Calculated properties

bare Mo(110) surface, surface Mo atom (bonded to 10 Mo, and to Hf of the adsorbate; level with the adsorbate-free surface's top heavy atom) beside the adsorbed product of the step Hf(NMe2)4 → Hf(NMe2)3* + NMe2*, adsorption density 0.89 nm⁻²
functional: r2SCAN+rVV10
remark: the product may have lower forms
shortest bond length Mo-Mo: 2.65 Å
longest bond length Mo-Mo: 3.19 Å
bond length Mo-Hf (to the adsorbate): 2.82 Å